Crystal & Symmetry & Functional & Intrinsic resistivity at 300 K [μΩ·cm] \\
\hline
Hf2SiGe & Amm2 & DFT (r2SCAN) & 18.2 \\